DFT results

Crystal, System, Theory, Remark, Result
"hydroxylated α-cristobalite SiO2(101) (single silanols, 4.9 OH/nm²)", "band of the symmetric Mo-Cl stretch of Cl bonded to Mo (mixed with the skeletal bend at Mo bonded to two Cl, N and two O; one mode per cell) at the reacting site after the step O-MoOCl3* + NH3 → O-MoOCl2(NH2)* + HCl (earlier: MoOCl4 binds at O-H and loses Cl as HCl), 1.6 nm² surface cell", r2SCAN+rVV10, the product may have lower forms, "mean internuclear distance r of the bonds taking part in the stretch 2.388 Å; k∥ (Cartesian, interatomic, along the bond) 7.0 eV/Å²"
adsorbate-free β-Si3N4(0001) surface, "band of the antisymmetric N-C stretch of CH3 bonded to N (mixed with the rock of CH3 bonded to N; one mode per cell) at the reacting site after the step SiMe3(NMe2) → SiMe3* + NMe2*, 1.5 nm² surface cell", GGA-PBEsol, the product may have lower forms, mean internuclear distance r of the bonds taking part in the stretch 1.447 Å